Simulation summary

Q: What does r2SCAN+rVV10 give for a gain peak (mostly the O-H stretch of weakly hydrogen-bonded OH bonded to Ga and In) in the infrared difference spectrum (after less before, reacting groups only, field normal to the surface, 20 cm-1 line width) of the step O-H* + O-SiMe2(NMe2)* → (O)2SiMe2* + HNMe2 (earlier: SiMe2(NMe2)2 binds at O-H and loses NMe2 as HNMe2) on amorphous InGaZnO4 slab bearing 6.9 OH per square nanometer of surface (A_cell = 1.2 nm²) (remark: not checked against measurements; one small patch, and a learned potential made the glass; the product may have lower forms)?
A: The per-cell gain in infrared absorption intensity, given as that of one equally tall line is 24 km/mol.

Q: What does PBEsol on r2SCAN geometries give for gallium diffusion by exchange with a vacancy in vanadium nitride (P-6m2) (on the N sublattice, in a pair with one N vacancy) (remark: not checked against measurements; a structure wasn't relaxed in its final electronic state)?
A: The E_b(solute–vacancy), with E_b > 0 for attraction is 0.45 eV.